First-principles data

crystal, symmetry, method, E_f [eV/atom]
AuSn5Se4, I4/mmm, r2SCAN+rVV10, -0.35
spinel Lu2MnSe4, -, r2SCAN+rVV10, -1.75
Ca3CeV4O12, Pm, r2SCAN+U, -3.03
RbPtNp2S4, Cmcm, r2SCAN, -1.67
Sc4Mg5Ni2, P2/m, r2SCAN, -0.19
Cs2NbTe3, Cmcm, r2SCAN+rVV10, -0.94
La5PdAu2, Pbam, r2SCAN, -0.63
Cr2RuPt9, P4/mmm, r2SCAN, -0.20